Simulation summary

compound & space group & system & method & remark & result \\
\hline
gaseous RuO2Br & - & name: bromodioxoruthenium & binary-encounter-Bethe (BEB) theory on Hartree-Fock orbitals with an ωB97M-V threshold & not checked against measurements; Hartree-Fock's electronic state differs from DFT's, so it's rougher & σ_ion (total, electron impact, 12 eV) 0.258 Å² \\
trigonal intermetallic Ni2Al3 & P-3m1 & diffusion of interstitial He, (001) plane, fastest direction, P_He = 1 bar, dilute-solution assumption, ignoring compound formation & PBEsol + harmonic transition-state theory on rescaled r²SCAN geometries and vibrations & not checked against measurements & base-10 logarithm of the permeability in atoms per meter per second at 100 °C -36.1; base-10 logarithm of the permeability in atoms per meter per second at 400 °C -12.5; base-10 logarithm of the permeability in atoms per meter per second at 800 °C -1.5 \\
amorphous indium gallium oxide with an atomic In:Ga ratio of 1:2 & - & Ga atom (bonded to 5 O; 3.47 Å from the defect) at an O vacancy with two H 3.5 and 4.1 Å away (charge 0; as two H on metals; the missing O was bonded to 1 In and 2 Ga; the metals nearest to the vacant site are Ga at 2.0 Å, In at 2.0 Å, Ga at 2.3 Å, In at 3.0 Å and In at 3.5 Å) & HSE06 on r²SCAN geometries & such values missed their lab check; a learned potential made the glass & quadrupole interaction constant C_Q of the ⁷¹Ga nucleus 14.5 MHz \\
monoclinic scandium aluminum nitride (ScAl7N8) & Cm & K interstitial defect (K_i), ordered alloy, elemental reference states for all atomic chemical potentials & rev-vdW-DF2 with HSE06 band edges & a lower state may be missing; not converged with the cell's size; not checked against measurements & defect formation enthalpy with the Fermi energy at midgap 7.28 eV; favoured charge state with the Fermi energy at the middle of the band gap 1 e \\
free-standing GeO2 in the rutile structure (P42/mnm, (110) slab, thickness = 6 cation layers) & - & p(2×1), clean surfaces, 2 substitutional La at Ge sites with 1 O vacancy per 36 Å² cell, dopants in the surface cation layer & one-shot HSE06 on r²SCAN+rVV10 orbitals and geometries & not checked against measurements; the k-mesh can miss a band edge & ionization energy of the surface near the dopants 5.51 eV; ionisation potential of the surface furthest from the dopants 9.07 eV; electron affinity Eea of the film face nearer the dopant atoms 2.11 eV; χ (surface far from the dopants) 5.67 eV; theoretical band-gap energy (counting any surface states) 3.40 eV \\
Pca2₁ Hf0.5Zr0.5O2 with Al on 6.25% and Ta on 6.25% of the cation sites & - & (001)-oriented film at 0% epitaxial strain, biaxial, one Hf14Zr14Al2Ta2O64 special quasirandom structure, uniform switching in which polar layers become spacers and vice versa & HSE06 on r²SCAN+rVV10 geometries & - & theoretical band-gap energy (at the transition state) 5.40 eV \\
carbon interstitial (C_i) in the vicinity of the SiO2–4H-SiC(1-100) interface & - & 1.2 Å into the amorphous SiO2 from interface 2, bonded to 1 C + 3 Si at charge +2, bonded to 4 Si at charge -2, Fermi level at the VBM of 4H-SiC, against graphite & r2SCAN & one site in one model; includes a wider rearrangement of the stack; its rebonding leaves an atom further out short of a bond; the defect moves or rebonds away from this site; its depth differs with its charge; not checked against measurements & ΔHf (q = +2) 1.88 eV \\
adlayer of hfac on Al/Cu-terminated θ-CuAl2(101) & - & 1.88 nm² cell, hfac: hexafluoroacetylacetonate & r²SCAN+rVV10//rev-vdW-DF2 & not checked against measurements & mean formation energy per adsorbate at 1.1 per nm², referenced to H2O(g), CH4(g), HF(g) and H2(g) 8.09 eV; mean formation energy per adsorbate at 1.6 per nm², referenced to H2O(g), CH4(g), HF(g) and H2(g) 8.24 eV \\
cubic zirconium carbide (ZrC) & Fm-3m & substitutional Mn impurity at the Zr site (MnZr) & r2SCAN & - & Mn Bader charge 1.26 e; Mn site moment, m(Mn) 3.04 Bohr magnetons; V_rel -6.4 Å^3; shortest Mn-C interatomic distance 2.30 Å \\
indium phosphide (InP) & - & C–vacancy defect pair (CP–VP), charge state +2 & r2SCAN & - & atoms-in-molecules (AIM) charge of one indium atom 5.0 Å from the defect's center 0.76 e; average partial charge from Bader analysis of 4 phosphorus atoms 5.4 Å away from the defect center -0.82 e; average partial charge from Bader analysis of 3 phosphorus atoms 5.6 Å away from the defect center -0.81 e; atoms-in-molecules (AIM) charge of one phosphorus atom 6.2 Å from the defect's center -0.82 e; atoms-in-molecules (AIM) charge of one phosphorus atom 6.4 Å from the defect's center -0.81 e \\
reaction Ni(CH2CHCH2)(Cp)* → Ni(CH2CHCH2)* + (Cp)* on Si-terminated NiSi2(111) precovered with 7.8 Cl per nm² & - & 1.15 nm² of surface per periodic cell & optB88-vdW//rev-vdW-DF2 & the same calculation in rev-vdW-DF2 missed its lab check on clean surfaces' barriers; the surface itself rearranges; the layer rearranges into a higher form than its reference, and a lower one may exist; DFT didn't follow the whole path & activation energy (Ea) relative to the adsorbed reactant state 2.63 eV; transition-state energy relative to the gas-phase reactant 1.79 eV \\
clean m-ZrO2(001) & - & surface Zr atom (bonded to 6 O; 0.9 Å below the adsorbate-free surface's top heavy atom) beside reacted SiMe3Cl (split into C3H9Si (on O) and Cl (on Zr)), θ = 0.93 nm⁻² & r²SCAN ΔSCF on r²SCAN+rVV10 geometries & its lab check passed, but had no case like this; the surface is metastable, as it has a lower form; other products may be lower; less sure for a transition metal in a compound & Zr 3d5/2 chemical shift referenced to the substrate's own Zr 3d5/2 line 0.00 eV; Zr 3d5/2 BE shift from the substrate line (initial-state part only) -0.09 eV; final-state (screening) contribution to the Zr 3d5/2 binding energy shift from the substrate line 0.09 eV \\